Computed values

monoclinic Sc<sub>8</sub>PtAg<sub>2</sub> (C2/m) by r2SCAN => electric field gradient V<sub>zz</sub> at Ag -8.89 ×10²¹ V/m², EFG asymmetry (Ag) 0.34